Computed values

Pt7I2Br12 [Cmce] (temperature: 300) was studied in r2SCAN+rVV10, where its share of the heat-carrying phonons' scattering that is by four-phonon collisions at 300 K by the Boltzmann equation in r2SCAN equals 8.4 % and its free path beyond which half of the heat is carried at 300 K by the Boltzmann equation in r2SCAN equals 18.5 nm. Within r2SCAN meta-GGA, MoWTa4Eu2S12 [Amm2, No. 38] (temperature: 300) is found to have a share of the heat-carrying phonons' scattering that is by four-phonon collisions at 300 K by the Boltzmann equation in r2SCAN of 6.5 % and a free path beyond which half of the heat is carried at 300 K by the Boltzmann equation in r2SCAN of 58.0 nm. Ta2CS2 (tantalum carbosulfide) [P3m1, No. 156] (temperature: 300) was studied in r2SCAN+rVV10, where its share of the heat-carrying phonons' scattering that is by four-phonon collisions at 300 K by the Boltzmann equation in r2SCAN equals 3.5 % and its free path beyond which half of the heat is carried at 300 K by the Boltzmann equation in r2SCAN equals 152.9 nm. Within r2SCAN meta-GGA, Mg5SnO10B2 [P2/m, No. 10] (temperature: 300) is found to have a share of the heat-carrying phonons' scattering that is by four-phonon collisions at 300 K by the Boltzmann equation in r2SCAN of 9.0 % and a free path beyond which half of the heat is carried at 300 K by the Boltzmann equation in r2SCAN of 27.6 nm. Within r2SCAN meta-GGA, MnSiN2 [Pna21] (temperature: 300) is found to have a share of the heat-carrying phonons' scattering that is by four-phonon collisions at 300 K by the Boltzmann equation in r2SCAN of 4.8 % and a free path beyond which half of the heat is carried at 300 K by the Boltzmann equation in r2SCAN of 499.4 nm. VMgS2 [R-3m, No. 166] (temperature: 300, grain: 20) was studied in r2SCAN+rVV10, where its share of the heat-carrying phonons' scattering that is by four-phonon collisions at 300 K by the Boltzmann equation in r2SCAN equals 16.8 % and its free path beyond which half of the heat is carried at 300 K by the Boltzmann equation in r2SCAN equals 20.3 nm. InHg2CuS4 [I-42m, No. 121] (temperature: 300) was studied in r2SCAN meta-GGA, where its share of the heat-carrying phonons' scattering that is by four-phonon collisions at 300 K by the Boltzmann equation in r2SCAN equals 39.0 % and its free path beyond which half of the heat is carried at 300 K by the Boltzmann equation in r2SCAN equals 10.0 nm. Within r2SCAN meta-GGA, Zn4B6O12S [I-43m, No. 217] is found to have a share of the heat-carrying phonons' scattering that is by four-phonon collisions at 300 K by the Boltzmann equation in r2SCAN of 6.2 %. Within r2SCAN meta-GGA, delafossite cuprous chromite (temperature: 300) is found to have a share of the heat-carrying phonons' scattering that is by four-phonon collisions at 300 K by the Boltzmann equation in r2SCAN of 15.7 %, a free path beyond which half of the heat is carried at 300 K by the Boltzmann equation in r2SCAN of 144.8 nm and a rise in the lattice thermal conductivity in r2SCAN at 300 K with one isotope of each element of 3.3 %. Within r2SCAN meta-GGA, Al2AuRbTe4 [C2/c, No. 15] (temperature: 300) is found to have a share of the heat-carrying phonons' scattering that is by four-phonon collisions at 300 K by the Boltzmann equation in r2SCAN of 19.9 % and a free path beyond which half of the heat is carried at 300 K by the Boltzmann equation in r2SCAN of 13.3 nm. MoBO3 [R-3c, No. 167] (temperature: 300, grain: 1000) was studied in r2SCAN meta-GGA, where its share of the heat-carrying phonons' scattering that is by four-phonon collisions at 300 K by the Boltzmann equation in r2SCAN equals 3.2 % and its free path beyond which half of the heat is carried at 300 K by the Boltzmann equation in r2SCAN equals 79.2 nm. CeCmO4 [I41/amd] (temperature: 300) was studied in r2SCAN meta-GGA, where its share of the heat-carrying phonons' scattering that is by four-phonon collisions at 300 K by the Boltzmann equation in r2SCAN equals 3.0 % and its free path beyond which half of the heat is carried at 300 K by the Boltzmann equation in r2SCAN equals 18.1 nm.